Calculated properties

1. In-Ga-Zn oxide (amorphous, 4:2:3 metal atomic ratio), O atom (bonded to 2 In and 1 Ga; 2.70 Å from the defect) at interstitial H (charge -1; as a hydroxyl; nearest metals In at 2.6 Å, In at 2.7 Å, In at 2.8 Å, In at 2.8 Å and Zn at 3.1 Å): r2SCAN (remark: such values missed their lab check; a learned potential made the glass; it may ionize in a larger cell; metals trap two of the electrons, and in HSE06 such forms are almost never as stable as charge +1; includes a lasting rearrangement of the glass) NQCC C_Q for ¹⁷O 5.15 MHz, quadrupole asymmetry parameter η 0.57
2. adsorbed O$_2$ on bare W(110), adsorbed without dissociation, 0.88/nm²: r2SCAN+rVV10 (remark: at best metastable, as a reacted form is lower in r2SCAN+rVV10) shortest bond length between an O atom of the adsorbate and an W atom of the surface 1.82 Å, largest change in d(O–O) from the free to the adsorbed molecule 0.067 Å